Simulation summary

When a pair made of C replacing O and an O vacancy in m-ZrO2 (charge +1, spin 1/2, on the O site with 4 Zr at a mean 2.21 Å and the O site with 3 Zr at a mean 2.09 Å, about C1 symmetry, nucleus: Zr with 6 O at 2.06 to 2.32 Å and 1 C at 2.39 Å, 2.39 Å from the atom with the most spin) is calculated with DD-PBE0 on HSE06 geometries (remark: this charge is never the stable one; the isotropic part lacks core polarization), the ⁹¹Zr anisotropic hyperfine coupling constant b (A∥ = a + 2b) is -5.82 MHz.